Calculated properties

Q: What does r²SCAN give for Cu6ZnSn (R-3m)?
A: The E_f is 0.02 eV atom⁻¹.

Task: estimate the r²SCAN result for Li4Si3(BF4)4F12 (R3).
Answer: E_f -3.24 eV atom⁻¹

Q: What does r²SCAN+U+rVV10 give for FeReF7 (Fmmm)?
A: The E_f is -2.36 eV atom⁻¹.

Task: estimate the r²SCAN result for Al6ON3 (P1).
Answer: E_f -1.07 eV atom⁻¹

Q: What does r²SCAN give for Cu2ZnGe2 (P-3m1)?
A: The E_f is 0.18 eV atom⁻¹.

Q: What does r²SCAN give for Ag2InAlO4 (C2/c)?
A: The E_f is -1.68 eV atom⁻¹.

Task: estimate the r²SCAN result for Ca2PtGeP4 (Cmmm).
Answer: E_f -0.63 eV atom⁻¹

Q: What does r²SCAN give for SrNbVO6 (C2/c)?
A: The E_f is -2.98 eV atom⁻¹.

Q: What does r²SCAN+rVV10 give for PdGa2Se4 (P42/mnm)?
A: The E_f is -0.58 eV atom⁻¹.

Task: estimate the r²SCAN result for Sr3LaWN5 (P1).
Answer: E_f -1.09 eV atom⁻¹

Task: estimate the HSE result for Pd2TiO4 (P2/m).
Answer: E_f -1.63 eV atom⁻¹

Task: estimate the r²SCAN result for Nb4Si3 (P21/c).
Answer: E_f -0.67 eV atom⁻¹